Simulation summary

r2SCAN+rVV10 predicts that P6222 NbGe2(10-10) on Im-3m W(110) has a work of separation of 4.14 J/m^2, a shortest distance across the interface of 2.48 Å and an interfacial contact potential of -1.16 eV.

r2SCAN+rVV10 gives NaBr(100) [Fm-3m] on MgF₂(100) [P4₂/mnm] a work of separation of 0.211 J/m^2, a shortest distance across the interface of 2.42 Å and an interface dipole barrier of -0.135 eV.

r2SCAN+rVV10 gives AgInS₂(110) [I-42d] on CaZrO₃(100) [Pnma] a work of separation of 1.15 J/m^2, a shortest distance across the interface of 2.12 Å and an interface dipole barrier of 0.753 eV.

r2SCAN+rVV10 gives P41212 MgAs4(100) on I-42d CuInS2(110) a work of separation of 0.709 J/m^2, a shortest distance across the interface of 2.36 Å and an interface dipole barrier of -0.460 eV.

r2SCAN+rVV10 predicts that P63/mmc Nb4AlC3(0001) on Cm AlGa3N4(010) [wurtzite (11-20)] (remark: this method failed a lab check: work of separation) has a work of separation of 2.91 J/m^2.

r2SCAN+rVV10 predicts that P6/mmm NdGa2(10-11) on Fm-3m Au(110) has a work of separation of 2.66 J/m^2, a shortest distance across the interface of 2.48 Å and an interfacial contact potential of -1.14 eV.

r2SCAN+rVV10 predicts that InGaSb₂(001) [P-4m2] [zincblende (100)] on TiO₂(100) [P4₂/mnm], coincidence cell 3 has a work of separation of 0.559 J/m^2, a shortest distance across the interface of 2.28 Å and an interface dipole barrier of -0.851 eV.

r2SCAN+rVV10 predicts that C2/c LuNbO4(010) on R-3m NaN3(01-12) has a work of separation of 0.660 J/m^2, a shortest distance across the interface of 2.27 Å and an interface dipole barrier of 1.44 eV.

r2SCAN+rVV10 gives ZrW₂(111) [Fd-3m] on LaRh₂(111) [Fd-3m] a work of separation of 4.83 J/m^2, a shortest distance across the interface of 2.66 Å and an interfacial contact potential of -0.161 eV.

r2SCAN+rVV10 gives Tl(0001) on a brookite-type TiO₂(110) substrate (remark: this method failed a lab check: a work of adhesion's change between two substrates) a work of separation of 0.610 J/m^2, a metal–substrate work of adhesion Wa (not exceeding 2σ_metal) of 0.612 J/m^2 and an angle of contact of 72.2 degrees.

r2SCAN+rVV10 gives Bi₂SiO₅(100) [Cmc2₁] on HfS₃(001) [P2₁/m] a work of separation of 0.306 J/m^2, a shortest distance across the interface of 3.05 Å and an interface dipole barrier of 0.316 eV.

r2SCAN+rVV10 predicts that SrMg₂Sb₂(0001) [P-3m1] on Ca₄P₂O(110) [I4/mmm], coincidence cell 2 has a work of separation of 1.30 J/m^2, a shortest distance across the interface of 1.98 Å and an interface dipole barrier of 1.94 eV.

r2SCAN+rVV10 gives SrZnO₂(001) [Pnma] on BN(0001) [P6₃/mmc] a work of separation of 0.607 J/m^2, a shortest distance across the interface of 1.56 Å and an interface dipole barrier of -0.495 eV.

r2SCAN+rVV10 gives Fm-3m NaCl(100) on I4/mmm Nd2O2Te(101), fit 2 a work of separation of 0.604 J/m^2, a shortest distance across the interface of 2.29 Å and an interface dipole barrier of 1.12 eV.

r2SCAN+rVV10 predicts that P21/m PbTi3O7(100) on Fm-3m MgS(100) has a work of separation of 0.521 J/m^2, a shortest distance across the interface of 2.00 Å and an interface dipole barrier of -1.08 eV.

r2SCAN+rVV10 predicts that SrRuO₃(010) [Pnma] on Al(100) [Fm-3m] has a work of separation of 4.06 J/m^2, a shortest distance across the interface of 1.77 Å and an interfacial contact potential of 0.558 eV.

r2SCAN+rVV10 predicts that NiSb₂(110) [Pnnm] on CuGaTe₂(110) [I-42d] (remark: this method failed a lab check: work of separation) has a work of separation of 0.919 J/m^2.

r2SCAN+rVV10 gives Pd₂Si(10-10) [P-62m] on CsS(011) [Immm] (remark: this method failed a lab check: work of separation) a work of separation of 0.752 J/m^2.

r2SCAN+rVV10 predicts that Pnma YScO3(001) on F-43m InSb(110) has a work of separation of 0.642 J/m^2, a shortest distance across the interface of 2.19 Å and an interface dipole barrier of -0.841 eV.

r2SCAN+rVV10 predicts that Ag₂BaSnS₄(010) [I222] on GaAs(111)A [F-43m], coincidence cell 2 has a work of separation of 0.986 J/m^2, a shortest distance across the interface of 2.24 Å and an interface dipole barrier of 0.0735 eV.

r2SCAN+rVV10 predicts that Sn(100) [I4₁/amd] on Zr₅Te₄(110) [I4/m] has a work of separation of 0.969 J/m^2, a shortest distance across the interface of 3.07 Å and an interfacial contact potential of 0.420 eV.

r2SCAN+rVV10 gives Fd-3m Bi2Ru2O7(110) on F-43m AlSb(110) (remark: this method failed a lab check: work of separation) a work of separation of 1.38 J/m^2.

r2SCAN+rVV10 predicts that Ca₄Al₆O₁₃(100) [I-43m] on Ba₅Sb₄(100) [Cmce] has a work of separation of 0.980 J/m^2, a shortest distance across the interface of 2.51 Å and an interface dipole barrier of -1.10 eV.

r2SCAN+rVV10 predicts that ThOTe(001) [P4/nmm] on Ba₅Sb₄(100) [Cmce] has a work of separation of 0.483 J/m^2, a shortest distance across the interface of 2.72 Å and an interface dipole barrier of 0.523 eV.